HSE06 gives Cs2 H6 In1 Na1 (space group #225) a computed bandgap energy of 2.21 eV.

r2SCAN gives B2 Co3 Fe1 (space group #42) an average distance from Co to its 15 nearest neighbors of 2.464 angstrom.

r2SCAN gives Al3 As3 In2 P2 (space group #160) (+1% (0001) biaxial strain, out-of-plane dimension fixed) (remark: without LO-TO splitting) a highest phonon wavenumber at q = 0 (without LO–TO splitting) of 443 cm-1.

vdW-DF-cx predicts that Ag1 Cu1 Ga1 In1 Te4 (space group #82) (remark: doubtful: the gap is so narrow that the bands may be crossed or inverted) has a computed minimum direct energy gap of 0.132 eV.